Simulation summary

We ran HSE06 on the (010) facet of PbHfO$_{3}$ [#11] (10.3 Å thick film) and found that its ⟨d$_{NN}$⟩ is 2.107 Å, its film thickness measured between the outermost atomic centers is 9.265 Å and its minimum atomic pair distance r$_{min}$ is 1.950 Å.